First-principles data

According to B3LYP-D4/C-PCM with no outer waters, aqueous [La(C5H7O2)(H2O)7]²⁺ (tricapped trigonal prismatic, singlet, ligand bound by 2 carbonyl O; ligand, in any protonation state: acetylacetonate) has a shortest bond length from La to the ligand's carbonyl O of 2.485 Å, a longest bond length from La to the ligand's carbonyl O of 2.524 Å, a shortest La–OH2 bond length of 2.662 angstrom and a length of the longest lanthanum–water bond of 2.696 angstrom.